Simulation summary

We ran r²SCAN+rVV10 on manganochromite (MnCr₂O₄) and found that its crystal density is 5.01 g/cm³, its formation energy ΔE_cp relative to the most competing phases is -42 meV/atom and its cohesive energy is 5.59 eV per atom. In the lab, MnCr2O4 (Fd-3m) shows a density of 4.97 g/cm³ (cubic, 293 K).
We ran PBEsol+DMFT at 600 K on Ba₃NiTa₂O₉ (No. 164) and found that its relative spectral weight of the magnetic ions at the poorer edge of that gap is 0.0 %.
We ran r²SCAN on GdYSeS (No. 160) and found that its shear modulus is 44 GPa and its elastic modulus is 114 GPa.
We ran a study of an altermagnet's splitting in HSE06 (with r²SCAN's k-mesh correction) on LiNbO3-type LiOsO3 (R3c) and found that its HSE06-calculated average altermagnetic (AM) splitting of opposite-spin bands is 0.080 eV.